Computed values

| Formula | System | Functional | Remark | Result |
|---|---|---|---|---|
| the reaction MoO2* → MoO* + O* on Mo(110) precovered with 10.7 O per nm² | 1.12 nm² cell | optB88-vdW//rev-vdW-DF2 | the same calculation in rev-vdW-DF2 missed its lab check on clean surfaces' barriers; the layer rearranges into a higher form than its reference, and a lower one may exist; the layer has a lower arrangement that the search missed; the barrier may be too high, as the path starts above the reactants' lowest state; the saddle has no imaginary mode on a rigid slab; the barrier may be too low, as DFT didn't follow the whole path | activation barrier from the adsorbed reactant 0.85 eV |
| surface reaction CH2NC(a) → CH2(a) + CN(a) over Si-terminated IrSi(011) (axes b < a < c) | - | r²SCAN+rVV10//rev-vdW-DF2 | the same calculation in rev-vdW-DF2 missed its lab check | activation barrier from the adsorbed reactant 1.45 eV |
| the reaction BH2Cl* → BHCl* + H* on Ir(111) | - | rev-vdW-DF2 | this method missed its lab check; only an estimate, as no saddle converged | activation barrier from the adsorbed reactant 0.21 eV; energy of the transition state relative to the gas-phase reactant -1.86 eV |
| decomposition of surface-bound CH3CNC to surface-bound CH2CNC and hydrogen adatom on Ru(0001) | - | r²SCAN+rVV10//rev-vdW-DF2 | the same calculation in rev-vdW-DF2 missed its lab check | activation barrier from the adsorbed reactant 0.38 eV |
| the reaction RhCp(CO)2* → Rh(cyclo[CCHCHCHCH])(CO)2* + H* on Rh(111) precovered with 5.7 CO per nm² | 1.57 nm² cell | optB88-vdW//rev-vdW-DF2 | the same calculation in rev-vdW-DF2 missed its lab check on clean surfaces' barriers; the barrier may be too high, as the path starts above the reactants' lowest state | activation barrier from the adsorbed reactant 1.01 eV; reverse activation barrier from the separately adsorbed products 1.35 eV; energy of the transition state relative to the gas-phase reactant -2.46 eV |
| SiH2I(ads) → SiHI(ads) + H(ads) on tetragonal MoSi2(110) (Mo/Si termination) | - | rev-vdW-DF2 | this method missed its lab check | activation barrier from the adsorbed reactant 0.23 eV |